Crystal & Case & Method & Remark & log10 of the reactive uptake coefficient at 300 °C, excluding site blocking by the layer \\
\hline
the reaction Ru(MeCp)2* → Ru(cyclo[C(CH2)CHCHCHCH])(MeCp)* + H* on Ru(0001) precovered with 7.5 CO per nm² & 1.59 nm² cell & harmonic transition-state theory on rev-vdW-DF2 & this method missed its lab check on clean surfaces' barriers; any barrier to entering the layer is left out; may be too fast, as any rise to the separated fragments isn't counted & 0.0 \\